DFT results

With r2SCAN+D3(BJ), we obtain for mercury on the gallium site (site 2 of 2) in gamma-gallium(II) selenide (1 in 14) (remark: doubtful: it includes the strain energy of another functional's geometry) a substitutional energy of 1.5 eV.
Calculations on hafnium on the titanium site in Ba2O6TiZr (space group No. 225) (1 in 4) with AM05 (remark: doubtful: it includes the strain energy of another functional's geometry) yield a substitutional energy of -1.3 eV.
With LDA, we obtain for arsenic on the silicon site (site 2 of 2) in Ge6Si (space group No. 8) (1 in 6) (remark: doubtful: it includes the strain energy of another functional's geometry) a substitutional energy of 0.3 eV.
Calculations on Cd substituting for Li in NaLiAg2Cl4 (space group Pmm2) (1 in 4) with GGA-PBEsol yield a substitutional energy of 3.0 eV.
Calculations on selenium on the sulfur site (next to 1 Nb and 2 Ta) in a sheet of NbS8Ta3 (1 in 24) with r²SCAN yield a substitutional energy of 0.4 eV.
Calculations on In substituting for Ti (site 1 of 2) in HfZrTi2Se8 (space group Pmm2) (1 in 4) with r²SCAN (remark: doubtful: it includes the strain energy of another functional's geometry) yield a substitutional energy of 2.6 eV.
With GGA-PBEsol, we obtain for Sc substituting for Hf (site 1 of 2) in HfSiC2 (space group Cm) (under -1.5% of biaxial strain in the (11-20) plane (on the ordered crystal's own axes), 1 in 8) (remark: doubtful: it includes the strain energy of another functional's geometry) a substitutional energy of 1.1 eV.
With GGA-PBEsol, we obtain for aluminum on the silicon site (6-fold site) in Ge2N4Si (space group No. 160) (1 in 4) a substitutional energy of 1.1 eV.